Computed values

bare C54-TiSi2(001), (cyclopentadienyl)tris(dimethylamido)hafnium adsorbed, 1.57 nm² cell
functional: optB88-vdW//r2SCAN+rVV10
remark: not checked against measurements; the adsorbed molecule has a nearly broken bond; the slab has a lower form
non-dissociative adsorption energy (negative if bound): -2.26 eV

Si-I, nearest-neighbor Bi$_{Si}$–N$_{i}$ pair, charge 0, atom: Bi with 4 Si at 2.62 to 2.83 Å, part of the defect
functional: r2SCAN ΔSCF
remark: such values missed their lab check, which had only other elements; one k-point can split like atoms by about 0.3 eV; the frozen core may make Bi's shifts too large
Bi 4f XPS chemical shift vs. Bi on the Si site (q = +1): -0.88 eV
initial-state Bi 4f binding-energy shift with respect to the Bi_Si defect with charge +1: -0.83 eV
Bi 4f XPS shift due to final-state effects (referenced to bismuth substituting for silicon in the +1 charge state): -0.05 eV

a 6-atom Ni cluster on bare tetragonal W2N(001), of the β-Mo2N type
functional: PBEsol
remark: the surface is metastable, as it has a lower form; the same calculation in r2SCAN+rVV10 missed its lab check; reactions weren't searched for, so a lower one may exist
energy of the surface-bond-breaking configuration relative to the lowest-energy intact configuration: -2.26 eV

SiO$_2$ (amorphous, dried, strained and exposed Si sites, 1.4 free OH/nm²), band of the O-H stretch of OH bonded to Si (one mode per cell) at the reacting site before the step O-H* + SiMe3(NMe2) → O-SiMe3* + HNMe2, computational cell 1.5 nm² in area
functional: PBEsol
remark: not checked against measurements; one small patch, and a learned potential made the glass; rough, from few k-points
absolute IR intensity A per cell (E ∥ surface, both directions summed): 100 km/mol

zinc-blende SiGe (F-43m), vacancy of Ge next to a vacancy of Si, an ordered alloy, in its lowest form at each charge
functional: HSE06
remark: the spin is unsure; not checked against measurements
formation energy change ΔE$_{form}$ at the VBM for defect charge -2 and a -1.5% hydrostatic change in cell volume: -239 meV
formation energy change ΔE$_{form}$ at the VBM for defect charge -2 and a +1.5% hydrostatic change in cell volume: 193 meV
formation energy relative to the unstrained crystal at +2% biaxial strain in the (001) plane, most stable orientation, defect charge -2, Fermi energy at the valence band edge: -105 meV
formation energy at -1% strain under [110] uniaxial stress relative to the unstrained crystal, charge state -2, energetically most favourable orientation, Fermi level at the valence band maximum: -275 meV
formation energy at +1% strain under [110] uniaxial stress relative to the unstrained crystal, charge state -2, energetically most favourable orientation, Fermi level at the valence band maximum: -29 meV

porous organosilicate glass (SiCOH) with two methyl groups to three Si (modelled as Si27C18O45H54), reaction Si-CH3 + HF → Si-F + CH4 of one molecule with one Si-CH3 bond, at one 1.83 Å bond picked as typical, with the attacked Si bonded to 3 O and 1 C, and the leaving C to 3 H and 1 Si at angles of 110°, 110° and 112° to the bond
functional: r2SCAN on r2SCAN+rVV10 geometries
remark: barely checked against measurements; the glass is a bond-switching model; probably about 0.2 eV too low, to judge by coupled cluster on molecules
saddle-point energy (isolated molecule + pristine glass taken as zero): 1.51 eV
activation energy E$_a$ from the lowest-energy pre-reaction state at the bond: 1.86 eV

amorphous Ga-Zn oxide (Ga:Zn = 5:1), O atom (bonded to 3 Ga; 3.26 Å from the defect) at an O vacancy holding one H (charge -1; as H on metal; the missing O was bonded to 3 Ga; nearest metals Ga at 1.6 Å, Ga at 1.8 Å, Ga at 2.1 Å, Ga at 3.4 Å and Ga at 3.4 Å)
functional: LAK on r2SCAN geometries
remark: such values missed their lab check; a learned potential made the glass; metals trap two of the electrons, and in HSE06 such forms are almost never as stable as charge +1
C_Q (e²qQ/h) of ¹⁷O: 5.46 MHz

gas-phase reaction AlH2(NHtBu) → AlH + tBuNH2
functional: r2SCAN-D4//PBE0-D3(BJ)
remark: not checked against measurements
ΔrH(298 K): 233.6 kJ/mol

SiCO glass without hydrogen (carbon content 9 at.%, represented by Si$_{42}$C$_{10}$O$_{64}$), one H2O molecule
functional: PBE0-D3(BJ) on r2SCAN+rVV10 geometries
remark: not checked against measurements; the glass is a bond-switching model; for the intact gas, which may also react with the glass; in some cells the gas only turns or shifts at the saddle, or the top is approximate, as no saddle converged
5-cell median of the bottleneck energy on the easiest permeation path through the glass, relative to the permeant in vacuum: 0.02 eV
median diffusion barrier over 5 cells (highest point on the lowest-barrier path through the glass, relative to the lowest-energy site): 0.77 eV

gaseous W(tBu)Cl5, name: (tert-butyl)pentachlorotungsten
functional: ωB97M-V//ωB97X-D3(BJ)
cation relaxation energy (E$_{rearranged}$ − E$_{neutral}$ geometry): -2.86 eV
E(anion, optimized) − E(anion, neutral geometry): -0.34 eV

V_O containing one H in amorphous In_4Ga_1Zn_1O_x, site-averaged
functional: HSE06
remark: a learned potential made the glass; not checked against measurements; in r2SCAN it would probably ionise first at some sites
lowest single-hop barrier from metal-bound H to hydroxyl, charge state +1: 1.21 eV
minimum single-hop migration barrier of H among metal sites, q = +1: 1.59 eV

wurtzite ZnO, Sn$_{Zn}$ defect
functional: HSE06
remark: a further charge may be stable
maximum stable charge state, q$_{max}$: 2 e
lowest charge state that is stable: 0.00 e

H$_3$O⁺-assisted hydrolysis of In(OH)$_2$(H$_2$O)–OIn(OH)$_2$(H$_2$O) (a cluster mimicking In$_2$O$_3$) at the In–O bond in water, explicit solvation by 3 extra waters, 1 molar etchant, hydrolytic mechanism
functional: PBE0-D3(BJ)/SMD//B3LYP-D4
remark: this method missed its lab check; the metal has fewer neighbors than in many solids, so may react far more easily than its film; the metal may hold too few waters; ωB97M-V's barriers on metals are below measured ones; forms with a further bridge, which can be much lower, were left out
activation free energy at 25 °C (largest rise from the reactants or any earlier minimum): 44.6 kJ/mol
base-10 logarithm of the per-bond Eyring rate in s⁻¹ at 25 °C and an etchant concentration of 1 mol L⁻¹: 5.0

substrate-free Hf$_{0.5}$Zr$_{0.5}$O$_2$ film 6 cation layers thick, cut parallel to the (010) plane of the non-polar Pbcn crystal, 1 H$_2$O adsorbed on each side of the slab per 26 Å² cell, Hf and Zr on alternating planes, indexed to a 4.9 × 5.7 × 5.2 Å bulk cell
functional: one-shot HSE06 on r2SCAN+rVV10 orbitals and geometries
remark: the same calculation in r2SCAN+rVV10 missed its lab check; it may have no barrier to the lower form; only metastable
surface energy γ (mean of both faces, relative to the crystal and free H2O at 0 K): 0.57 J/m2
binding energy per adsorbed H$_2$O relative to the pristine film (negative for favorable binding): -1.212 eV

the gas-phase dissociative ionization e⁻ + CF3CN → CF3 + CN⁺ + 2 e⁻, parent molecule: trifluoroacetonitrile
functional: B2GP-PLYP-D3(BJ)//ωB97X-D3(BJ)
remark: this method's mean absolute error is over its lab check's limit
thermodynamic threshold (T = 0 K): 18.92 eV

amorphous In-Ga-Zn-O (In:Ga:Zn = 3:1:2), O atom (bonded to 2 In and 2 Zn at 1.94 to 2.17 Å), quenched, defect-free, sample ID 2
functional: LAK on r2SCAN geometries
remark: such values missed their lab check; a learned potential made the glass
C_Q (e²qQ/h) of ¹⁷O: 3.68 MHz

isolated system of one neutral zinc atom and one neutral lutetium atom, lowest electronic state identified
functional: scalar-relativistic r2SCAN
E(next) − E(lowest) for the electron configurations found at R = 0.9 Å: 0.36 eV
E(next) − E(lowest) for the electron configurations found at R = 1 Å: 0.31 eV
E(next) − E(lowest) for the electron configurations found at R = 1.1 Å: 0.07 eV
E(next) − E(lowest) for the electron configurations found at R = 1.2 Å: 0.18 eV
E(next) − E(lowest) for the electron configurations found at R = 1.3 Å: 0.33 eV
E(next) − E(lowest) for the electron configurations found at R = 1.4 Å: 0.48 eV

O-site N dopant in amorphous InGaZnO (In/Ga/Zn = 2/1/3), former O site (originally 3 × In at 2.05/2.28/2.29 Å, 1 × Zn at 2.16 Å)
functional: HSE06
remark: a learned potential made the glass; not checked against measurements, and a related check on crystals missed; one site in one model
energy change on filling the oxygen vacancy from ½N$_2$ (charge 0 before and -1 after, Fermi level at the conduction band edge, negative if favourable): 1.20 eV
energy change on filling the oxygen vacancy from ½N$_2$ (charge +2 before and -1 after, Fermi level at the conduction band edge, negative if favourable): 1.82 eV

amorphous InGaZnO$_4$ with a surface OH density of 6.9 nm⁻², band of the bend of OH bonded to In and Zn (the higher in wavenumber of 2 such; one mode per cell), computational cell 1.2 nm² in area
functional: r2SCAN+rVV10
remark: such values missed their lab check in r2SCAN+rVV10; one small patch, and a learned potential made the glass
harmonic frequency ω: 863 cm⁻¹
vibrational wavenumber in the harmonic approximation with hydrogen exchanged for deuterium: 643 cm⁻¹

a 3-layer stack of WSe2 in AbA BcB CbC stacking, sites lettered from the bottom, anions in capitals
functional: rev-vdW-DF2
remark: not checked against measurements
absolute VBM position (referenced to the vacuum above): -5.148 eV
conduction-band minimum (CBM) measured from the upper-surface vacuum level: -3.991 eV

amorphous Si$_3$N$_4$ surface with 4.3 NH$_2$ nm⁻² and 4.3 NH nm⁻², reaction N-H* + Hf(NMe2)4 → N-Hf(NMe2)3* + HNMe2 (Hf(NMe2)4 = tetrakis(dimethylamido)hafnium) at a full inhibitor layer of butanal (bound by butanal → C4H8O*; 0.9 per nm²), 1.16 nm² of surface per supercell
functional: r2SCAN+rVV10
remark: one patch of a glass that a learned potential made; the slab has a lower form
d(H–N)_TS, shortest of 4 reacting pairs: 1.02 Å
reacting H-N distance at the transition state, longest of 4: 2.15 Å
transition-state Hf-N distance of the reacting pairs, shorter of the two: 2.34 Å
longer reacting Hf-N distance at the transition state: 2.52 Å

CH$_3$CH(CH$_3$)CH$_2$CH(CH$_3$)CH$_3$ adsorbed on the Ru(10-11) surface
functional: RPBE//rev-vdW-DF2
remark: the same calculation in rev-vdW-DF2 missed its lab check
adsorption energy (negative values indicate binding): 0.44 eV
formation energy relative to CH$_4$(g) and H$_2$(g): 5.26 eV

the gas-phase reaction SiH(NMe2)3 + H2O → SiH(NMe2)2(OH) + HNMe2
functional: ωB97M(2)//PBE0-D3(BJ)
remark: not checked against measurements
ΔrH(298 K): -40.4 kJ/mol

the reaction ScCp2* + AlH(CH3)2Cl* → ScHCp2* + Al(CH3)2Cl* on Al/Sc-terminated Al3Sc(111)
functional: harmonic transition-state theory on optB88-vdW//rev-vdW-DF2
remark: the same calculation in rev-vdW-DF2 missed its lab check on barriers; the saddle is only one stage's, and another may be higher; DFT didn't follow the whole path
log10 k$_{fwd}$ (s⁻¹ per site, unit coverages) at 200 °C: 3.5
log10 k$_{fwd}$ (s⁻¹ per site, unit coverages) at 300 °C: 4.9
log10 k$_{fwd}$ (s⁻¹ per site, unit coverages) at 400 °C: 5.9
log₁₀(k_−1/s⁻¹), reverse step, per site with θ = 1 for each reacting adsorbate, T = 300 °C: 3.5